Within r2SCAN, Co2PdTe4 (Fd-3m, No. 227) is found to have a states at the Fermi level of 0.34 per eV per atom.